According to r2SCAN+rVV10, C4Cl6 [C2, no. 5] has a net spin moment of 0.00 μB per atom.
According to r²SCAN, thallium zirconium sulfide (TlZrS2) [P63/mmc, no. 194] has a net spin moment of 0.00 μB per atom.